Q: What does PET-OMat-S (machine-learned potential) give for HfAuGa (space group F-43m)?
A: The polycrystalline longitudinal sound velocity is 3.963 km/s, the polycrystalline transverse sound velocity is 2.020 km/s and the θ_D^el is 246.3 K.

Q: What does PBEsol give for orthorhombic AlMn3Zn2 (space group Cmmm)?
A: The polycrystalline longitudinal sound velocity is 5.735 km/s, the polycrystalline transverse sound velocity is 3.240 km/s and the θ_D^el is 459.7 K.